First-principles data

| crystal | case | method | remark | result |
|---|---|---|---|---|
| gas-phase reaction Al(CH3CH(CH2)CH3)2(iPr-amd) → Al(CH3CH(CH2)CH3)(iPr-amd) + CH3CH(CH2)CH3 | iPr-amd: N,N'-diisopropylacetamidinate | PBE0-D3(BJ) | not checked against measurements | enthalpy change for the reaction at 298 K 328.1 kJ/mol; reaction entropy ΔS at T = 298 K and p = 1 bar 217 J/(mol K) |
| gas-phase ligand exchange via proton transfer TaCl$_5$ + CH$_3$CH(CH$_3$)OH → Ta(CH$_3$CH(CH$_3$)O)Cl$_4$ + HCl | - | ωB97M-V//ωB97X-D3(BJ) | this method missed its lab check on transition metals' reaction enthalpies | molar reaction enthalpy Δ$_r$H at T = 298 K -45.9 kJ/mol; Δ$_r$G(100 °C, 1 bar) -39.5 kJ/mol; Δ$_r$G(200 °C, 1 bar) -37.0 kJ/mol; Δ$_r$G(300 °C, 1 bar) -34.4 kJ/mol; Δ$_r$G(400 °C, 1 bar) -31.7 kJ/mol |
| gas-phase reaction SiH2Br2 + NH3 → SiH2Br(NH2) + HBr | - | ωB97M-V//PBE0-D3(BJ) | - | ΔH(298 K) of reaction 22.1 kJ/mol; ΔG$_r$ at 298 K and 1 bar 21 kJ/mol; ΔG$_r$ at 500 K and 1 bar 20 kJ/mol; ΔG$_r$ at 700 K and 1 bar 19 kJ/mol |
| the gas-phase reaction Si(NHtBu)(OMe)3 → Si(NH2)(OMe)3 + Me2C=CH2 | - | ωB97M-V//PBE0-D3(BJ) | not checked against measurements | ΔH(298 K) of reaction 66.9 kJ/mol; ΔG$_r$ at 298 K and 1 bar 9 kJ/mol; ΔG$_r$ at 500 K and 1 bar -33 kJ/mol; ΔG$_r$ at 700 K and 1 bar -74 kJ/mol |
| gas-phase reaction Hf(MeCp)Et3 → Hf(MeCp)HEt2 + C2H4 | - | ωB97M-V//PBE0-D3(BJ) | not checked against measurements | ΔH(298 K) of reaction 116.8 kJ/mol; ΔG$_r$ at 298 K and 1 bar 74 kJ/mol; ΔG$_r$ at 500 K and 1 bar 42 kJ/mol; ΔG$_r$ at 700 K and 1 bar 9 kJ/mol |
| gas-phase reaction Al(NEt2)3 + HF → AlF(NEt2)2 + HNEt2 | - | CCSD(T)//PBE0-D3(BJ) | not checked against measurements | ΔH(298 K) of reaction -109.8 kJ/mol |
| gas-phase reaction HiPr-amd → CH3CH(CH3)NHC(CH3)NCHCH3 + CH3 | HiPr-amd: N,N'-diisopropylacetamidine | PBE0-D3(BJ) | not checked against measurements | enthalpy change for the reaction at 298 K 298.0 kJ/mol; reaction entropy ΔS at T = 298 K and p = 1 bar 176 J/(mol K) |
| gas-phase reaction CH3CHCO → CH2CHCO + H | - | PBE0-D3(BJ) | not checked against measurements | enthalpy change for the reaction at 298 K 359.8 kJ/mol; reaction entropy ΔS at T = 298 K and p = 1 bar 115 J/(mol K) |
| the gas-phase insertion WOF4 + SiCl2 → WO(SiCl2F)F3 | - | PBE0-D3(BJ)//ωB97X-D3(BJ) | the same calculation in ωB97M-V missed its lab check on transition metals' reaction enthalpies | molar reaction enthalpy Δ$_r$H at T = 298 K -154.2 kJ/mol |
| gas-phase reaction tmeda → CH3N(CH3)CH2CH2 + N(CH3)2 | tmeda: tetramethylethylenediamine | rev-vdW-DF2//PBE0-D3(BJ) | not checked against measurements | enthalpy change for the reaction at 298 K 313.2 kJ/mol |
| gas-phase reaction Ga(C$_2$H$_5$)$_3$ + HCl → Ga(C$_2$H$_5$)$_2$Cl + C$_2$H$_6$ | - | PBE0-D3(BJ)//ωB97X-D3(BJ) | - | molar reaction enthalpy Δ$_r$H at T = 298 K -160.9 kJ/mol |
| the gas-phase reaction Ge(OiPr)4 → Ge(OH)(OiPr)3 + propene | - | r2SCAN-D4//PBE0-D3(BJ) | not checked against measurements | ΔH(298 K) of reaction 67.1 kJ/mol |
| the gas-phase reaction Ga(OiPr) → GaH + Me2CO | - | ωB97M(2)//PBE0-D3(BJ) | not checked against measurements | ΔH(298 K) of reaction 183.8 kJ/mol |
| ZrCl$_4$ + SiH(CH$_3$)$_3$ → ZrHCl$_3$ + SiCl(CH$_3$)$_3$ (gas-phase ligand exchange) | - | PBE0-D3(BJ)//ωB97X-D3(BJ) | not checked against measurements | molar reaction enthalpy Δ$_r$H at T = 298 K 86.0 kJ/mol |
| the gas-phase reaction MoO2Br → MoOBr + O | - | CCSD(T)//PBE0-D3(BJ) | not checked against measurements | enthalpy change for the reaction at 298 K 604.7 kJ/mol |
| addition reaction WO$_2$Cl$_2$ + SiH$_4$ → W(SiH$_3$O)(OH)Cl$_2$ in the gas phase | - | r2SCAN-D4//ωB97X-D3(BJ) | not checked against measurements; strong spin-orbit coupling is left out | molar reaction enthalpy Δ$_r$H at T = 298 K 47.9 kJ/mol |